DFT results

Si-I; GW (G0W0@r²SCAN); calculated energy band gap 1.33 eV [measured: band gap 1.12 eV (diamond structure)]
barium palladium silicide BaPd2Si2 (space group C2/m); r2SCAN; calculated energy band gap 0.00 eV
sodium promethium yttrium fluoride Na2PmYF8 (space group I-4m2); HSE06 (remark: 4f levels left out); calculated energy band gap 9.18 eV
barium silver nitride Ba4Ag2N (space group I4/mmm); r2SCAN; calculated energy band gap 0.00 eV
AgPS (space group Pnma); GW (G0W0@r²SCAN); calculated energy band gap 1.00 eV
Ca2Ni2Rh (space group Immm); r2SCAN; calculated energy band gap 0.00 eV
sodium plutonium molybdenum nitride Na4Pu3MoN8 (space group Cm); r2SCAN; calculated energy band gap 0.08 eV
AgZrCl5 (space group C2/c); r²SCAN+rVV10; calculated energy band gap 2.73 eV
CmOI (space group P4/nmm); HSE06; calculated energy band gap 4.43 eV
lithium chromium vanadium oxide Li2CrVO4 (space group C2/m); HSE06; calculated energy band gap 2.57 eV
calcium palladium oxide CaPd2O4 (space group I4_1/a); HSE06; calculated energy band gap 0.00 eV
Na4CuPd3O8 (space group C2/m); r²SCAN+U; calculated energy band gap 1.05 eV
In3(PO4)2 (space group I-43d); HSE06; calculated energy band gap 4.48 eV
C13H17N3O (space group Cc); r²SCAN+rVV10; calculated energy band gap 4.52 eV
CoTi2Se4 (space group C2/m); HSE06; calculated energy band gap 0.00 eV
sodium lanthanum molybdenum oxide Na5LaMo4O16 (space group I4_1/a); r2SCAN; calculated energy band gap 4.47 eV